CdGePAs in C2 was studied in r²SCAN, where its ΔE relative to the Cc configuration equals 3.281 meV per atom.
InCuSeS in Cc, No. 9 (P1-type order, 67% pairs of dissimilar atoms) was studied in r²SCAN, where its ΔE relative to the Cc configuration equals -0.008 meV per atom.